Task: estimate the r²SCAN result for tetragonal cesium magnesium titanium silicide (Cs2MgTiSi2) (No. 115).
Answer: bulk elastic modulus 17 GPa

Task: estimate the r2SCAN+rVV10 result for monoclinic cesium barium lead chloride (Cs2BaPbCl6) (No. 14).
Answer: bulk elastic modulus 20 GPa

Q: What does r2SCAN+U give for monoclinic manganese iron oxide (MnFe2O5) (No. 15)?
A: The bulk elastic modulus is 205 GPa.

Task: estimate the r2SCAN+U result for monoclinic magnesium tungsten oxide (Mg3WO6) (No. 7).
Answer: bulk elastic modulus 160 GPa

Task: estimate the r²SCAN result for hexagonal RhBO3 (No. 176).
Answer: bulk elastic modulus 104 GPa

Task: estimate the r²SCAN result for tetragonal Y-Mg-Zr compound YMg4Zr4 (No. 139).
Answer: bulk elastic modulus 55 GPa

Q: What does r2SCAN+rVV10 give for orthorhombic yttrium scandium telluride (YScTe6) (No. 59)?
A: The bulk elastic modulus is 46 GPa.

Task: estimate the r²SCAN result for orthorhombic BiLaO2Se (No. 63).
Answer: bulk elastic modulus 80 GPa

Task: estimate the r²SCAN result for monoclinic GeSi2O6 (No. 5).
Answer: bulk elastic modulus 42 GPa

Task: estimate the r2SCAN+rVV10 result for CdZnInOF5 (Pna21).
Answer: bulk elastic modulus 64 GPa

Task: estimate the r²SCAN result for cubic Ti-Ta-Re compound TiTaRe2 (No. 225).
Answer: bulk elastic modulus 272 GPa

Q: What does r²SCAN give for Ba2SiSb4 (C2/m)?
A: The bulk elastic modulus is 27 GPa.

Task: estimate the r²SCAN result for tetragonal scandium hafnium technetium oxide (ScHf4Tc3O) (No. 123).
Answer: bulk elastic modulus 175 GPa

Q: What does r2SCAN+rVV10 give for trigonal silver scandium telluride (AgScTe2) (No. 164)?
A: The bulk elastic modulus is 60 GPa.

Q: What does r²SCAN give for trigonal CoBO3 (No. 163)?
A: The bulk elastic modulus is 238 GPa.

Q: What does r²SCAN give for orthorhombic strontium iron oxide (SrFe2O4) (No. 36)?
A: The bulk elastic modulus is 77 GPa.